At the PBEsol level, Fe$_{4}$ZrSrGe$_{4}$ [C2/m] shows an avg. NN distance at the Zr site (16 neighbors) of 3.104 Å.